Al2Ti3O5 [P-1] was studied in r2SCAN+U, where its atomic volume equals 11 Å³/atom.
W4MnSi3 [I4/mcm] was studied in DFT (r2SCAN), where its mass density equals 13.13 g/cc, its crystal binding energy relative to isolated atoms equals 6.35 eV atom⁻¹ and its density of states at the Fermi energy equals 0.397 per eV per atom.
Within DFT (r2SCAN), Sn2Ge(30-1) [C2/m] is found to have an E_vac − E_F of 4.7 eV.
Within r2SCAN+rVV10, LaWO5 [P1] is found to have an E_form of -2.8 eV atom⁻¹.
Within DFT (r2SCAN), YPtGe [Imm2] is found to have a total magnetic moment per atom of 0.0 μB/atom.
Within r2SCAN+rVV10, Cu3SnO4 [C2/m] is found to have a largest atomic magnetic moment of 0.62 Bohr magnetons, a saturation magnetisation μ_0M_s of 0.00 T and an E(lowest non-FM order) − E(FM) of -8 meV per magnetic atom.
Within r2SCAN+rVV10, Bi2WO7 [Cc] is found to have a mass density of 7.62 g/cc, a ΔE vs. competing phases of 212 meV atom⁻¹ and a crystal binding energy relative to isolated atoms of 4.85 eV atom⁻¹.
Al2CO5 [P-1] was studied in HSE06+D3, where its total magnetic moment per atom equals 0.0 μB/atom.
Within DFT (r2SCAN), K2LiRhH6 [Fm-3m] is found to have a modulus of rigidity (G) of 19 GPa and a Young's modulus of 47 GPa.
Within hybrid DFT (HSE06), Li5CuO3 [Cccm] is found to have a calculated minimum vertical gap between the valence and conduction bands of 3.27 eV.
Within DFT (PBEsol), Ca4MgPdSi2(101) [I4/mcm] is found to have a surface energy σ of 1.0 J m⁻².
CaThNb2O8 [C2] was studied in DFT (r2SCAN), where its mass density equals 6.22 g/cc, its ΔE vs. competing phases equals 1 meV atom⁻¹ and its crystal binding energy relative to isolated atoms equals 7.03 eV atom⁻¹. As measured, CaThNb2O8 (monoclinic, C2/c) has a density of 6.18 g/cm³ (powder).
Within DFT (r2SCAN), Fe3Ru4Al8 [R-3m] is found to have a largest atomic magnetic moment of 2.27 Bohr magnetons, a saturation magnetisation μ_0M_s of 0.07 T, an absolute spin polarisation at the Fermi level of 9 % and an E(lowest non-FM order) − E(FM) of -25 meV per magnetic atom.
Within DFT (r2SCAN), SnGe2 [P63/mmc] is found to have a calculated E_g of 0.0 eV.
Fe2S3 [R-3c] was studied in r2SCAN+rVV10, where its largest atomic magnetic moment equals 3.39 Bohr magnetons, its saturation magnetisation μ_0M_s equals 0.00 T and its E(lowest non-FM order) − E(FM) equals -174.3 meV per magnetic atom.
TaSiN3 [P21/c] was studied in DFT (r2SCAN), where its atomic volume equals 12 Å³/atom.
Within r2SCAN+U, RbCuCoO2 [R3m] is found to have an E_form of -0.9 eV atom⁻¹.
Ra2ThMoO6 [Fm-3m] was studied in hybrid DFT (HSE06), where its atomic volume equals 16 Å³/atom.
Within r2SCAN+U, Fe7Ti4O18 [P3] is found to have a mass density of 4.45 g/cc and a ΔE vs. competing phases of 107 meV atom⁻¹.
Within DFT (r2SCAN), CrRuAl3 [Cmmm] is found to have a mass density of 5.51 g/cc, a ΔE vs. competing phases of 108 meV atom⁻¹, a crystal binding energy relative to isolated atoms of 4.56 eV atom⁻¹ and a density of states at the Fermi energy of 0.22 per eV per atom.
Na2Li4Ti4Te9 [P3m1] was studied in DFT (r2SCAN) (remark: the magnetic order is undecided), where its largest atomic magnetic moment equals 1.14 Bohr magnetons, its saturation magnetisation μ_0M_s equals 0.10 T, its absolute spin polarisation at the Fermi level equals 88 % and its E(lowest non-FM order) − E(FM) equals 0.0 meV per magnetic atom.
Within DFT (r2SCAN), the (010) surface of Li5BO4 [Pmmn] is found to have a surface energy σ of 0.8 J m⁻².
Within r2SCAN+rVV10, Bi3InTe6 [P-3m1] is found to have a total magnetic moment per atom of 0.0 μB/atom.
La5RuTl2 [Pbam] was studied in DFT (r2SCAN), where its mass density equals 7.82 g/cc, its ΔE vs. competing phases equals -5 meV atom⁻¹, its crystal binding energy relative to isolated atoms equals 4.22 eV atom⁻¹ and its density of states at the Fermi energy equals 0.93 per eV per atom.
Rh2TaSn [I4/mmm] was studied in DFT (r2SCAN), where its modulus of rigidity (G) equals 68.1 GPa and its Young's modulus equals 185 GPa.
Y5VB6C3 [P3m1] was studied in DFT (r2SCAN) (remark: the magnetic order is undecided), where its largest atomic magnetic moment equals 0.30 Bohr magnetons, its saturation magnetisation μ_0M_s equals 0.02 T, its absolute spin polarisation at the Fermi level equals 25 % and its E(lowest non-FM order) − E(FM) equals 0.0 meV per magnetic atom.
Within DFT (r2SCAN), Co2Hf2NbN5 [P1] is found to have a mass density of 9.72 g/cc and a ΔE vs. competing phases of 75 meV atom⁻¹.
MgCo2Si4O10F2 [P-1] was studied in r2SCAN+U+rVV10, where its modulus of rigidity (G) equals 29 GPa and its Young's modulus equals 75 GPa.
Cd4O(OH)3Cl3 [C2/m] was studied in r2SCAN+rVV10, where its atomic volume equals 16 Å³/atom.
Ba2Ag2WTe5 [P-1] was studied in DFT (r2SCAN), where its atomic volume equals 32 Å³/atom.
Within r2SCAN+U, FeF3 [Pnma] is found to have a largest atomic magnetic moment of 4.06 Bohr magnetons, a saturation magnetisation μ_0M_s of 0.00 T and an E(lowest non-FM order) − E(FM) of -65 meV per magnetic atom. In experiments on FeF3 (R-3c), the saturation magnetisation is 0.004 T (300 K, weak net moment of antiferromagnet). In experiments on FeF3 (pyrochlore, Fd-3m), the ordered moment is 3.32 μB (for Fe, neutron diffraction).
Within PBEsol+DMFT at 600 K with a fixed double counting, paramagnetic, Ti5Co2Pd13 [C2/m] (double counting: fixed, bands: pbesol, kelvin: 600) is found to have a gap in the paramagnetic DMFT spectral function of 0.0 eV, a DMFT mass enhancement of 1.55, a Sommerfeld coefficient γ per formula unit from DMFT of 37.4 mJ/(mol K²), a largest dynamically screened local magnetic moment along a single axis in the paramagnetic phase (DMFT) of 0.55 Bohr magnetons and a max. local √⟨m_z²⟩ (DMFT) of 1.62 Bohr magnetons.